amorphous InGaZnO4 with a low mass density of 5.24 g cm⁻³, Zn atom (bonded to 4 O; 3.59 Å from the defect) at an O vacancy holding one H (charge -1; as H on metal; the missing O was bonded to 2 In and 1 Zn; nearest metals In at 1.5 Å, In at 1.8 Å, Zn at 2.1 Å, Ga at 3.3 Å and Zn at 3.5 Å) by LAK on r2SCAN geometries (remark: such values missed their lab check; a learned potential made the glass; it may ionize in a larger cell; metals trap two of the electrons, and in HSE06 such forms are almost never as stable as charge +1) → C_Q (e²qQ/h) of ⁶⁷Zn 24.7 MHz
otherwise bare Si0.5Ge0.5(001)-2×1 surface, biaxially strained by −2.0% to match the in-plane lattice of Si, reaction AsH* → As* + H* (decomposition of an adsorbed fragment; the group's H moves to a surface Si atom that is two bonds from its site) bridging the two atoms of one dimer (Si and Si), periodic surface cell, 2.36 nm² by transition-state theory on HSE06-D3(BJ)//r2SCAN+rVV10 (remark: r2SCAN+rVV10 missed its lab check on barriers; one random arrangement of the alloy) → log10 k (k in s⁻¹) at 400 °C 7.4, log10 k (k in s⁻¹) at 600 °C 8.6, log10 k (k in s⁻¹) at 800 °C 9.4, log10 k (k in s⁻¹) at 1000 °C 10.0
titanium grain-boundary diffusion along the CSL Σ5 (210)[001] symmetric tilt boundary in face-centred cubic aluminum by RPBE (remark: the same calculation in r2SCAN missed its lab check) → energy of the segregated solute minus that at its most stable site in bulk Al -0.11 eV
cubic Y2O3 (Ia-3), Cu on Y's site, on the Y site with 6 O neighbours at a mean 2.28 Å, net spin 1 μB at charge -1 and 0 μB at charge -2 by DD-r2SCAN (remark: it has rearranged away from the named sites; such values missed their lab check) → emission bandwidth at 0 K for electron capture by a center of charge -1 0.50 eV
RhSi (Pnma), Br bound to the Si vacancy by PBEsol on rescaled r2SCAN geometries (remark: not checked against measurements; the lowest interstitial has a host atom off its site, which may take a high barrier to reach; the small cell strains the interstitial, raising its energy) → log₁₀(N_vac/N_host) for a trapped Br fraction of 0.5 at T = 100 °C -75.0, log₁₀(N_vac/N_host) for a trapped Br fraction of 0.5 at T = 400 °C -41.4, log₁₀(N_vac/N_host) for a trapped Br fraction of 0.5 at T = 800 °C -25.9
Ge, H–Si defect pair (H(i)–Si(Ge)), at the measured lattice, charge 0, spin 1/2, about C3v symmetry, nucleus: Ge with 4 Ge at 2.44 to 2.45 Å, 8.41 Å from the atom with the most spin, mean of 3 alike by DD-PBE0 on HSE06 geometries (remark: this charge is never the stable one; probably depends on the cell's size; the isotropic part lacks core polarization) → ⁷³Ge isotropic HF parameter a -14.6 MHz, ⁷³Ge dipolar hyperfine constant T (A∥ = a_iso + 2T) -0.17 MHz
gaseous Ru(hfac)(CO)2, name: dicarbonyl(hexafluoroacetylacetonato)ruthenium by ωB97M-V//ωB97X-D3(BJ) (remark: not checked against measurements) → adiabatic ionisation energy 8.36 eV
one additional Y atom in an sp²-bonded amorphous BN network, energetically preferred site of each cell, arithmetic mean over cells by DFT (r2SCAN) (remark: not checked against measurements; the glass is a bond-switching model; a charge between them is left out, as it didn't stay on the guest) → (3+/+) thermodynamic transition level above the valence band edge 0.45 eV
(2×2) phase of fcc-site O on Ir(111) at 1/4 ML coverage, surface Ir atom (bonded to 9 Ir, and to Cl of the adsorbate; 1.3 Å below the adsorbate-free surface's top heavy atom; one of 3 alike) beside reacted MoOCl4 (split into Cl3MoO (on Ir and O) and Cl (on Ir)), coverage 0.98 × 10¹⁴ cm⁻² by r2SCAN on r2SCAN+rVV10 geometries (remark: other products may be lower) → Bader atomic charge q(Ir) in the electronic ground state 0.10 e, final-state partial charge on Ir from Bader analysis, including the charge of the core hole -0.07 e, range of initial-state Ir 4f7/2 core-level shifts among like atoms (max − min) 0.32 eV
bilayer of PtSSe (S-Pt-Se from the bottom) midway between AbC AbC and AbC BcA stacking, stacking sequence read from the bottom up, capital letters denote anions by HSE06-D3(BJ) on r2SCAN+rVV10 geometries (remark: not checked against measurements; sensitive to the layer spacing, which this method didn't relax) → total energy referenced to the AbC AbC stacking order 77.94 meV per unit cell
Ga-terminated GaAs(001)/Al2O3 heterostructure, Ga dangling bond (backed by two As and one O) with added Cl (charge 0; 0.2 Å into the GaAs from the interface; nearest its centre are Cl at 1.1 Å, Ga at 1.1 Å and O at 2.4 Å) in a stack by PBEsol on HSE06 geometries (remark: atoms' shifts narrowly missed their lab check; one small model of the interface) → defect-induced initial-state O 1s binding-energy shift for one atom 3.6 Å from the defect center (lower-valued of 2 site types at that distance) -0.27 eV, initial-state ΔBE(O 1s) due to the defect (single atom, higher ΔBE of 2 site types 3.6 Å from defect center) -0.08 eV, change in initial-state Ga 2p binding energy caused by the defect at one atom 3.7 Å from its centre -0.02 eV, average initial-state Al 2p BE shift due to the defect for 2 atoms 3.9 Å from its center -0.04 eV, change in initial-state O 1s binding energy caused by the defect at one atom 3.9 Å from its centre 0.01 eV, change in initial-state Al 2p binding energy caused by the defect at one atom 4.0 Å from its centre -0.02 eV
N on O's site with added H near the interface of amorphous Al2O3 on amorphous InGaZn4O7, 0.3 Å into the amorphous Al2O3 from interface 1 by TASK (remark: one site in one model; one charge is only metastable; the glass itself may hold the carrier; includes a wider rearrangement of the stack; an unsure charge correction; the same calculation in HSE06 missed its lab check) → +6/+5 CTL referenced to the VBM of amorphous InGaZn4O7 -0.22 eV, +6/+3 CTL referenced to the VBM of amorphous InGaZn4O7 -0.39 eV, +5/+4 CTL referenced to the VBM of amorphous InGaZn4O7 -0.61 eV, +4/+3 CTL referenced to the VBM of amorphous InGaZn4O7 -0.35 eV
near-interfacial nitrogen vacancy in the SiO2/GaN(1-100) system, 6.2 Å into the GaN from interface 1, site bonded to 4 Ga by HISS (remark: one site in one model; a metastable level in HSE06; the same calculation in HSE06 missed its lab check) → ε(+3/+2) − E_VBM, GaN 0.82 eV, ε(+2/+1) − E_VBM, GaN 0.79 eV
gas-phase formation of WOCl2F2 and HCl from WOCl3F and HF by protonolysis by transition-state theory with Eckart tunneling on PBE0-D3(BJ)//ωB97X-D3(BJ) (remark: the same calculation in ωB97M-V missed its lab check on rates) → log10 k_HPL at 100 °C (k in cm³/molecule/s) -16.9, log10 k_HPL at 200 °C (k in cm³/molecule/s) -16.1, log10 k_HPL at 300 °C (k in cm³/molecule/s) -15.6, log10 k_HPL at 400 °C (k in cm³/molecule/s) -15.2
P_N in free-standing monolayer β-ZrNCl by r2SCAN+rVV10 (remark: a further charge may be stable) → lowest-energy charge state for a mid-gap Fermi level 0.00 e
HfF4(-111), reaction Hf* + 4 F* + 4 HCl(g) → Hf vacancy + HfCl4(g) + 4 HF(g) at a top Hf atom (originally bonded to 6 F), 1.78 nm^2 surface supercell by HSE06-D3(BJ)//r2SCAN+rVV10 (remark: r2SCAN+rVV10 missed its lab check on which materials etch) → energy change of the overall reaction per etched atom 3.29 eV
bilayer of BiTeBr (Te-Bi-Br from the bottom) on BiTeBr (Br-Bi-Te from the bottom) in AcB AcB stacking, stacking sequence read from the bottom up, capital letters denote anions by HSE06 on r2SCAN+rVV10 geometries (remark: not checked against measurements) → calculated band gap 1.71 eV
amorphous mixed oxide of indium, gallium and zinc in the atomic proportions 1:1:4, Zn atom (bonded to 4 O; 2.48 Å from the defect) (the lower in coupling of 2 such) at interstitial H (charge -1; as a hydroxyl; nearest metals Zn at 2.5 Å, Zn at 2.5 Å, Zn at 2.5 Å, Zn at 2.8 Å and Ga at 3.2 Å) by DFT (r2SCAN) (remark: such values missed their lab check; a learned potential made the glass; it may ionize in a larger cell; metals trap two of the electrons, and in HSE06 such forms are almost never as stable as charge +1) → C_Q (e²qQ/h) of ⁶⁷Zn -16.0 MHz, EFG tensor asymmetry 0.65
the reaction COOH* → CO2* + H* on Hf/N-terminated HfN(100) by harmonic transition-state theory on optB88-vdW//rev-vdW-DF2 (remark: the same calculation in rev-vdW-DF2 missed its lab check on barriers) → base-10 logarithm of the forward reaction rate constant in s⁻¹ at 200 °C 3.6, base-10 logarithm of the forward reaction rate constant in s⁻¹ at 300 °C 5.2, base-10 logarithm of the forward reaction rate constant in s⁻¹ at 400 °C 6.3, base-10 logarithm of the per-site reverse rate constant in s⁻¹ at 300 °C and unit coverages -2.1
bare (0001)-oriented β-Si3N4 surface, C atom (in C11H22HfN3; bonded to 2 C and Hf, and to Si of the surface) of reacted HfCp(NMe2)3 (split into C11H22HfN3 (on N and Si) and H (on N)), coverage 0.67 × 10¹⁴ cm⁻² by PBEsol ΔSCF on r2SCAN+rVV10 geometries (remark: its lab check passed, but had no case like this; the surface is metastable, as it has a lower form; other products may be lower) → C 1s BE (vs. E_vac of the adsorbate-free surface, one-point calibration to experiment) 289.83 eV
ferroelectric LiTaO3 (R3c), Rh-on-Li substitution (RhLi) by hybrid DFT (HSE06) (remark: less sure for a partly filled d or f shell; the host's gap is unsure) → (4+/3+) thermodynamic transition level above the valence band edge 0.93 eV, (4+/3+) thermodynamic transition level below the conduction band edge 4.50 eV, (3+/2+) thermodynamic transition level above the valence band edge 1.38 eV, (3+/2+) thermodynamic transition level below the conduction band edge 4.05 eV, (0/2−) thermodynamic transition level above the valence band edge 4.63 eV, (0/2−) thermodynamic transition level below the conduction band edge 0.80 eV
wurtzite AlN (P63mc), Cr on Al's site, charge -1, spin 2, about C3v symmetry by r2SCAN on HSE06 geometries → summed spin population Σρ(Al) 0.19 electrons, summed spin population Σρ(Cr) 3.52 electrons, summed spin population Σρ(N) 0.29 electrons
tetragonal (P42/nmc) Hf0.5Zr0.5O2 with Ti on 12.5% of the cation sites, clamped to the polar phase's (001) plane at +2% biaxial strain, in its own lowest orientation, one quasi-random Hf14Zr14Ti4O64 cell by DFT (LDA) (remark: the same calculation in r2SCAN+rVV10 missed its lab check; the tetragonal cell is distorted, and is tetragonal only on average) → total energy relative to the ferroelectric orthorhombic (Pca2_1) film 7.2 meV per formula unit
gas-phase adduct of Ta(OH)Br4 with H2O preceding protonolysis to Ta(OH)2Br3 and HBr, spin-zero state by ωB97M-V//ωB97X-D3(BJ) (remark: not checked against measurements) → 298 K enthalpy referenced to the isolated reactants -80.6 kJ/mol
cubic diamond (C), substitutional Y dopant (YC), M_tot = 1 μ_B at q = 0, M_tot = 0 μ_B at q = -1 by HISS (remark: such values missed their lab check) → Franck–Condon shift d_FC in charge state 0, from the geometry of charge state -1 0.35 eV, mean number of phonons emitted (Huang–Rhys factor) on relaxing in charge state 0 from the charge -1 geometry 12, ħΩ (charge 0, 0/-1 configuration coordinate) 29 meV, Franck–Condon shift d_FC in charge state -1, from the geometry of charge state 0 0.45 eV, mean number of phonons emitted (Huang–Rhys factor) on relaxing in charge state -1 from the charge 0 geometry 25, ħΩ (charge -1, 0/-1 configuration coordinate) 18 meV
O vacancy with 2 N in place of 2 O beside it near the interface of Al2SiO5 on GaN(0001), Ga-face (0001) GaN/a-Al2SiO5 interface 1, 0.8 Å into the Al2SiO5 by hybrid DFT (HSE06) (remark: one site in one model; a metastable level; involves a charge at which two N have bonded as N2 or its anion; the defect moves or rebonds away from this site; includes a wider rearrangement of the stack; an unsure charge correction; this method missed its lab check) → ε(+3/+2) − E_VBM, GaN 2.40 eV
C vacancy with added 3 H near the interface of nitrided SiO2 on the polar faces of 4H-SiC, 3.8 Å into 4H-SiC from interface 1, Si face (0001) of 4H-SiC against nitrided SiO2 by hybrid DFT (HSE06) (remark: one site in one model; a metastable level; this method missed its lab check) → +3/+2 trap level above the valence band edge of 4H-SiC 1.11 eV
monoclinic ZrO2, Li-on-Zr substitution (LiZr), charge -2, spin 1/2, about C1 symmetry, nucleus: O with 2 Zr at 1.96 to 1.99 Å and 1 Li at 2.15 Å, 2.82 Å from the atom with the most spin by DD-PBE0 on HSE06 geometries (remark: this charge is never the stable one) → ¹⁷O Fermi contact term -3.09 MHz, ¹⁷O dipolar hyperfine coupling T (A∥ = a_iso + 2T) -3.59 MHz, eQV_zz/h at the ¹⁷O nucleus 1.22 MHz, Voronoi atomic spin population ρ 0.019 electrons
gaseous SnCpMe3, name: (cyclopentadienyl)trimethyltin by binary-encounter-Bethe (BEB) theory on G0W0 levels//ωB97X-D3(BJ) (remark: not checked against measurements) → electron-impact total ionization cross section (TICS) at 70 eV 26.8 Å², electron-impact total ionization cross section (TICS) at 100 eV 25.5 Å², electron-impact total ionization cross section (TICS) at 200 eV 19.7 Å², electron-impact total ionization cross section (TICS) at 500 eV 11.3 Å², electron-impact total ionization cross section (TICS) at 1000 eV 6.76 Å²
single Na adatom on clean TiN(100) by rev-vdW-DF2 (remark: the same calculation in r2SCAN+rVV10 missed its lab check on barriers; the program warned about an electronic state) → adatom migration barrier for hopping in the most favorable direction 0.093 eV
amorphous Al2O3 layer between (001)-oriented TiN electrodes with an additional 5.2 oxygen atoms per square nanometre, N atom (bonded to 6 Ti at 2.11 to 2.27 Å; bonded to the added Ti; in the electrode's outer plane) at Ti on Al's site (2.2 Å into the amorphous Al2O3 from the electrode's outer plane) in a stack by r2SCAN ΔSCF (remark: atoms' shifts narrowly missed their lab check; one small model of the interface; the stack has a lower, rebuilt form) → ΔBE (N 1s, same atom, with defect minus without) 0.26 eV
rutile TiO2 with 1 B for Ti and 1 interstitial H in 16 formula units, lowest arrangement found, stress-free, space group P1, the ideal rutile cell's axes a ≤ b by r2SCAN+rVV10 (remark: this method missed its lab check; the rutile cell can't hold a distortion that may lower it; the cell is polar, so this may be a frozen ferroelectric's response; undoped rutile TiO2 comes out much too soft) → a-axis soft-mode frequency 73 cm^-1, b-axis soft-mode frequency 85 cm^-1, c-axis soft-mode frequency 88 cm^-1, soft-mode fraction of the ionic dielectric constant along a 0.30, soft-mode dielectric strength normalised to the sum over all polar phonons (E ∥ b) 0.15, fraction of the c-axis ionic permittivity due to the soft mode 0.12